RPBE gives a regular Si-O bond near the SiO2/Si(001) interface (0.7 Å into the amorphous SiO2 from interface 1, total charge 0, reaction: Si-O + NH3 → Si-NH2 + H-O) (remark: one path at one site in one model; the bonds that change differ from those named; not checked against measurements) a relative energy of the initial state (zero: separated neutral site and NH3 gas molecule) of -0.03 eV and an EFS relative to neutral site + NH3(g) of 1.72 eV.